Computed values

| compound | symmetry | system | theory | remark | net magnetization [μB per atom] |
|---|---|---|---|---|---|
| Ru5Co(10-10) surface | R32, no. 155 | film 8.0 angstroms in thickness | HSE06 | - | 0.84 |
| VNbO4 | I41/a | (001) surface, 12.6 Å film | HISS | - | 0.33 |
| Nb2VSe4 | C2/m | (010) surface, 6.9 Å film | r2SCAN | not the ground state | 0.43 |
| Zr2PtSi2Ge | - | thin (100)-oriented layer, ca. 8 Å thick, in the ordered crystal's own setting, outermost Ge sites occupied by Ti | HSE06 | - | 0.20 |
| Ni5Ge | - | (100) film, about 11 Å thick | PBEsol | - | 0.20 |
| Cr2C | R-3m | (11-20) surface, 6.9 Å film | WC | - | 0.36 |
| USi | Pnma, no. 62 | - | BEEF-vdW | - | 0.89 |
| CsVSSe2 | P-1 | - | PBEsol | - | 0.10 |
| GdAuSn(10-10) surface | P6_3mc, no. 186 | film 12.1 angstroms in thickness | PBEsol | - | 2.38 |
| CuAlF6 | R-3 | (11-20) surface, 9.7 Å film | r2SCAN | - | 0.12 |
| FeCo3Pd3(0 1 0) surface | Imm2, no. 44 | film 8.9 angstroms in thickness | r2SCAN | - | 1.45 |
| gamma-MnO2(0 0 1) surface | C2/m, no. 12 | film 19.6 angstroms in thickness | HSE06 | not the ground state | 1.00 |
| Fe7Co(1 1 0) surface | Fmmm, no. 69 | film 4.0 angstroms in thickness | PBEsol | - | 2.47 |
| YMnPdSi2 | - | thin (100)-oriented layer, ~8 Å thick, outermost Mn replaced by Re | SOGGA | - | 0.10 |
| V3Ru2Fe2(0001) surface | R-3m, no. 166 | film 5.9 angstroms in thickness | r2SCAN | doubtful | 0.33 |
| CsInVCl6(11-20) surface | P312, no. 149 | film 6.5 angstroms in thickness | r2SCAN | not the ground state | 0.33 |
| Sc6ReO12(11-20) surface | R-3, no. 148 | film 9.2 angstroms in thickness | HSE06 | - | 0.05 |
| TaRhCoZn(1 1 0) surface | F-43m, no. 216 | film 6.4 angstroms in thickness | HSE06 | - | 0.24 |
| FeIr8(1 0 0) surface | I4/mmm, no. 139 | film 8.1 angstroms in thickness | PBEsol | - | 0.22 |
| MnFe5PtNi | Amm2, no. 38 | - | r2SCAN | - | 2.40 |
| Co3Ni2 | R-3m | (11-20) surface, 7.3 Å film | PBEsol | - | 1.29 |
| HfTiMnRh | P4mm | (110) surface, 8.7 Å film | PBEsol | - | 0.22 |
| 1T-VBr2 | - | - | LDA | not the ground state | 1.00 |
| MnRh2Sb | I4/mmm, no. 139 | - | HSE06 | - | 1.16 |